Computed values

argutite (germanium dioxide), ruthenium at the germanium position, energetically preferred configuration in each charge state; hybrid DFT (HSE06) (remark: the supercell may bias an open shell's anisotropy; not checked against measurements); biaxial strain coefficient of the formation energy, (001) plane, tensile strain positive, charge state q = 0: -26 meV/%; dE_f/dε (uniaxial stress ∥ [100], tensile ε > 0, q = 0): -7 meV/%
reactant complex (RC) for the ligand-exchange reaction MoO2F2 + Zn(C2H5)2 → MoO2(C2H5)F + Zn(C2H5)F in the gas phase, S = 0; ωB97X-D3(BJ); entropy with respect to the infinitely separated reactants (298 K, 1 bar): -165.5 J/(mol K); Σq_Hirshfeld (atoms of reactant 1): 0.01 e
O vacancy in a stack of amorphous ZrO2 sandwiched between TiN(001) electrodes, 2.3 Å from the terminating plane of the electrode at interface 2, local bonding 1 Ti + 3 Zr, density per area 8.6×10¹³ cm⁻²; LAK (remark: one site in one model; the defect moves or rebonds away from this site; another form of the defect shifts it differently; includes a wider rearrangement of the stack; the oxide holds a little charge at the Fermi level; only its sign was checked against measurements); change in n-type Schottky barrier height, ΔSBH_n (positive with rising EWF): -0.28 eV
amorphous Ga2O3 (a-Ga2O3), O atom (of a hydroxyl; neighbours Ga at 2.00 Å (which has 6 O), Ga at 2.00 Å (5 O), Ga at 2.32 Å (5 O); H at 1.006 Å; 1.01 Å from the defect) at interstitial H (charge +1; as a hydroxyl; nearest metals Ga at 2.4 Å, Ga at 2.5 Å, Ga at 2.6 Å, Ga at 2.6 Å and Ga at 2.7 Å); DFT (r2SCAN) (remark: not checked against measurements; a learned potential made the glass; without the cell's charged background, about 0.2 eV higher per unit of positive charge; with the core hole its sign may differ); initial-state chemical shift of the O 1s binding energy from its mean in the defect-free film: 0.77 eV; ΔE_B(O 1s, initial state) with respect to the same site in the defect-free cell: 0.97 eV
hydrogen-covered 2×1 silicon (001) surface, band of the Si-H stretch of SiH bonded to three Si (2 modes per cell) at the reacting site after the step H* + H* → H2(g) (with one atom from each of two neighbouring top atoms that aren't dimerised (SiH-H and SiH-H); each site atom also has an outer H), supercell cross-section 2.4 nm²; r²SCAN+rVV10 (remark: not checked against measurements; this method's intensities are noisy on Si and Ge, and weak ones by twofold or more; the product may have lower forms); infrared intensity per cell for polarization perpendicular to the surface: 36 km/mol
amorphous Al2O3 with 7.2 OH per nm², diethylzinc adsorbed, 1.11 nm² cell; transition-state theory on optB88-vdW//r²SCAN+rVV10 (remark: not checked against measurements; one patch of a glass that a learned potential made; the slab has a lower form); Arrhenius E_a for molecular desorption at 250 °C: 1.00 eV; log10 of the molecular desorption rate constant in s⁻¹ at 150 °C: 5.3; log10 of the molecular desorption rate constant in s⁻¹ at 250 °C: 7.7; log10 of the molecular desorption rate constant in s⁻¹ at 350 °C: 9.2; log10 of the molecular desorption rate constant in s⁻¹ at 450 °C: 10.3
the gas-phase dissociative ionization e⁻ + GeMe(OH) → GeMe⁺ + OH + 2 e⁻; B2GP-PLYP-D3(BJ)//ωB97X-D3(BJ) (remark: not checked against measurements); minimum energy thermochemically required for the reaction at 0 K: 11.36 eV
Ru_Ti point defect 4.2 Å beneath the Al-terminated (110) surface of γ-TiAl, reference cell for Miller indices: 4 atoms; rev-vdW-DF2 (remark: this method missed its lab check on pure metals); substitution energy E_sub (Ru on the Ti site, elemental solid reference states): 0.04 eV
the reaction Mo(C6H6)* → Mo* + C6H6* on Si-terminated Mo3Si(110); r²SCAN+rVV10//rev-vdW-DF2 (remark: this method puts whole depositions too far uphill); ΔE_rxn (species adsorbed separately): 1.96 eV
NiAl (Pm-3m), interstitial Cl; DFT (r2SCAN) (remark: not checked against measurements; may not be converged with the cell's size); defect formation energy relative to the lowest-energy Cl site at the Ni-rich limit where a native defect becomes spontaneous: 2.85 eV; defect formation energy relative to the lowest-energy Cl site at the Al-rich limit where a native defect becomes spontaneous: 2.98 eV; ΔE_f relative to the most stable Cl site (midpoint chemical potentials): 2.47 eV
elementary step SiHBr2* → SiBr2* + H* on the Si-terminated (210) surface of TiSi (cell with b < c < a); harmonic transition-state theory on r²SCAN+rVV10//rev-vdW-DF2 (remark: the same calculation in rev-vdW-DF2 missed its lab check on barriers); base-10 logarithm of the forward reaction rate constant in s⁻¹ at 200 °C: 8.1; base-10 logarithm of the forward reaction rate constant in s⁻¹ at 300 °C: 9.0; base-10 logarithm of the forward reaction rate constant in s⁻¹ at 400 °C: 9.6; log₁₀(k_−1/s⁻¹), reverse step, per site with θ = 1 for each reacting adsorbate, T = 300 °C: 10.0
Ni diffusion along the Σ9 (114)[1-10] symmetric tilt grain boundary in bcc W; RPBE (remark: the same calculation in r2SCAN missed its lab check); solute segregation energy from the preferred site in bulk tungsten (negative for binding): -1.44 eV
gaseous SiOI2, name: diiodooxosilicon; r²SCAN-D4//ωB97X-D3(BJ) (remark: this method's mean absolute error is over its lab check's limit); IE_v: 9.64 eV
gaseous SeO2Br2, name: dibromodioxoselenium; ωB97M-V//ωB97X-D3(BJ); Br 4p weight in the excess-electron MO of the relaxed anion: 55 %; O 2p weight in the excess-electron MO of the relaxed anion: 20 %; Se 4s weight in the excess-electron MO of the relaxed anion: 14 %; Se 4p weight in the excess-electron MO of the relaxed anion: 8 %; rms radius of the added electron's orbital at the anion equilibrium geometry: 2.4 Å
Hf0.5Zr0.5O2 (polar orthorhombic Pca2₁) doped with Y on 6.25% of the cation sublattice and charge-balanced by vacancies on 1.56% of O sites, (001) film, ε_xx = ε_yy = -2%, single SQS cell (Hf15Zr15Y2O63); r²SCAN+rVV10; effective coordination number around Y: 6.4; mean bond distance of Y to its bonded neighbours: 2.240 Å; effective coordination number around Hf: 6.7; mean bond distance of Hf to its bonded neighbours: 2.116 Å; effective coordination number around Zr: 6.7; mean bond distance of Zr to its bonded neighbours: 2.127 Å
amorphous In-Zn-O with In:Zn = 1:3, O atom (bonded to 1 In and 4 Zn; to 1 In and 3 Zn without the defect; 3.57 Å from the defect) at an O vacancy holding two H (charge +2; as one H on metal and a hydroxyl; the missing O was bonded to 2 In and 2 Zn; nearest metals Zn at 1.8 Å, Zn at 2.3 Å, In at 2.5 Å, In at 2.6 Å and Zn at 2.8 Å); HSE06 on r²SCAN geometries (remark: such values missed their lab check; a learned potential made the glass); ¹⁷O quadrupole coupling constant (C_Q): 1.50 MHz
CsCl-type PbLi, at the r2SCAN equilibrium geometry; r²SCAN + SOC + Boltzmann transport with a constant mean free path (remark: the same calculation in r2SCAN missed its lab check; the lattice has imaginary phonons at 295 K in one or more functionals); weak-field ordinary Hall coefficient at 295 K: -0.626 ×10⁻¹⁰ m³/C
clean (100) surface of MgO, Cl atom (bonded to Mo, and to Mg of the surface) of intact adsorbed MoO2Cl2, surface coverage 0.71 nm⁻²; r²SCAN ΔSCF on r²SCAN+rVV10 geometries (remark: its lab check passed, but had no case like this; a bond of the surface opens); Cl 2p3/2 binding energy (referenced to the vacuum level of the adsorbate-free surface, calibrated to one measured line): 203.23 eV
rutile-structured TiO2 with Ti-site Zr substitution (1 in 8 f.u.), coherent (101) epilayer on MoO2 substrate, SG P1; DFT (PBEsol) (remark: not checked against measurements; for one orientation of the dopants); softest optical mode frequency at Γ (24 atoms per cell, LO-TO splitting not included): 47 cm^-1; highest long-wavelength optical phonon frequency (24-atom cell, no longitudinal-transverse splitting): 770 cm^-1
bixbyite indium oxide, silicon at the indium position paired with an indium vacancy, energetically preferred configuration in each charge state; hybrid DFT (HSE06) (remark: not checked against measurements); relaxation volume at charge -2, Fermi level at the top of the valence band: 1.8 Å3; relaxation volume in charge state -2 with the Fermi level at the conduction band minimum: -10.1 Å3; minimum dE_f/dε over defect orientations for biaxial tensile strain in the (001) plane, q = -2, E_F at the VBM: -113 meV/%; biaxial strain coefficient of the defect formation energy ((001) plane, tensile positive), highest value over all orientations, charge state -2, Fermi energy at the valence-band edge: 39 meV/%; minimum ∂E_form/∂ε over orientations, uniaxial tension along [110] with lateral relaxation, charge state -2, Fermi level at E_v: -136 meV/%; maximum strain derivative of the defect formation energy over orientations, uniaxial tension along [110], charge state -2, Fermi level at the VBM: 89 meV/%
organosilicate glass (SiCOH) in porous form (methyl:Si = 2:3, cell formula Si27C18O45H54), reaction Si-O + H2O → Si-OH + H-O of one molecule with one Si-O bond, single typical site: bond length 1.62 Å, Si under attack with 3 O and 1 C neighbors, departing O with 2 Si neighbors and a bond angle of 141°; r²SCAN+rVV10 (remark: barely checked against measurements; the glass is a bond-switching model; probably about 0.2 eV too low, to judge by coupled cluster on molecules); ΔE‡ (relative to the separated gas molecule and glass): 1.32 eV; E_TS − E(lowest state of the molecule beside the bond): 1.70 eV
TaB (Cmcm); hybrid DFT (HSE06) (remark: not checked against measurements); A_FS (sum of spin-up and spin-down): 20.8 Å⁻²; Fermi velocity averaged over the Fermi surface: 8.72 ×10⁵ m/s; density of states at the Fermi level: 0.177 states/(eV atom)
low-density non-crystalline SiO2, one HCl molecule, lowest-energy solute site in one amorphous cell, centred 3.29 Å from the nearest atom of the solute-free host, minimum solute–host separation r(H–O) = 2.01 Å; rev-vdW-DF2 on r²SCAN+rVV10 geometries (remark: not checked against measurements; the glass is a bond-switching model); solution energy E_sol (gas-phase reference, negative = bound): -0.36 eV
polar orthorhombic (Pca21) ZrO2 with Y on 12.5% of the cation sites and Mo on 6.25% of the cation sites, cell and ions relaxed to zero stress, single Zr26Y4Mo2O64 SQS cell, single-domain state, 1 along the long axis, 3 along P measured from the fluorite phase; DFT (r2SCAN) (remark: not checked against measurements); d33,f (clamped film, along c): -5.80 pm/V
the reaction Ru(EtCp)(dmpd)* → Ru(EtCp)* + dmpd* on Ru(0001) precovered with 1.3 (EtCp) per nm², 1.59 nm² cell, dmpd: 2,4-dimethylpentadienyl; optB88-vdW//rev-vdW-DF2 (remark: the same calculation in rev-vdW-DF2 missed its lab check on clean surfaces' barriers; only an estimate, as no saddle converged; the clean surface's value is doubtful; it binds differently on the clean surface); change in transition-state energy from the clean surface, with both energies relative to the gas: 1.57 eV
HCHO* → HCO* + H* on Ni/Si-terminated NiSi(111); rev-vdW-DF2; stretched C-H bond length in the TS geometry (bond breaking): 1.72 Å; absolute value of the transition-state imaginary frequency, frozen slab: 727 cm^-1; total net Bader charge of the adsorbed species in the TS geometry: -1.66 e; ZPVE correction to the forward barrier height: -0.15 eV
baddeleyite (zirconia), molybdenum at the zirconium position, M_tot = 2 μ_B at q = 0, M_tot = 3 μ_B at q = -1; hybrid DFT (HSE06) (remark: such values missed their lab check); E_rel (q = 0, from the q = -1 geometry): 1.28 eV; Huang–Rhys factor for lattice relaxation after the charge-state change -1 → 0, evaluated in charge state 0: 30; effective vibrational energy ħΩ of the charge 0 state along the 0/-1 configuration coordinate: 38 meV; E_rel (q = -1, from the q = 0 geometry): 1.38 eV; Huang–Rhys factor for lattice relaxation after the charge-state change 0 → -1, evaluated in charge state -1: 40; effective vibrational energy ħΩ of the charge -1 state along the 0/-1 configuration coordinate: 30 meV
a-InGaZnO (In:Ga:Zn = 5:1:3), O atom (bonded to 1 In, 1 Ga and 1 Zn; 3.92 Å from the defect) at interstitial H (charge +1; as a hydroxyl; nearest metals Ga at 2.4 Å, Zn at 2.5 Å, Zn at 2.6 Å, Zn at 3.1 Å and Ga at 3.2 Å); DFT (r2SCAN) (remark: such values missed their lab check; a learned potential made the glass; includes a lasting rearrangement of the glass); ¹⁷O quadrupole coupling constant (C_Q): 4.86 MHz; EFG asymmetry parameter η: 0.23
an isolated pair of neutral Pt and Hg atoms, lowest electronic state found, classical scattering by the repulsive part of the potential, by centre-of-mass energy; scalar-relativistic ωB97M-V (remark: not checked against measurements); diffusion cross section at 100 eV: 5.98 Å²; diffusion cross section at 300 eV: 3.97 Å²; diffusion cross section at 1000 eV: 2.34 Å²; diffusion cross section at 3000 eV: 1.36 Å²
Hf/C co-substituted wurtzite AlN (4.17% of cation sites Hf, 4.17% of anion sites C), no applied stress, one SQS realization with cell contents Al46Hf2C2N46; DFT (r2SCAN) (remark: not checked against measurements); lattice constant a: 3.143 Å; c: 4.967 Å
amorphous SiOCN containing 11 atomic percent hydrogen (modeled as Si40O40N18C10H14), reaction Si-C + HF → Si-F + H-C of one molecule with one Si-C bond, at a representative 1.88 Å Si–C bond, attacked Si coordinated by 2 O, 1 N and 1 C, leaving C by 2 H and 2 Si at 106°, 106° and 129° to the bond; r²SCAN on r²SCAN+rVV10 geometries (remark: the same calculation in r2SCAN+rVV10 missed its lab check on reaction energies; the glass is a bond-switching model); reaction energy relative to the gas-phase molecule and the pristine glass (negative = exothermic): -0.32 eV
bare monoclinic HfO2(001), ordered monolayer of the thiol C4H10S (R-SH → RS* + H*, R = butyl, H* on a surface anion); rev-vdW-DF2 (remark: this kind of calculation missed its lab check); packing density with the lower energy per molecule (2.53 vs. 3.79): 2.53 molecules/nm²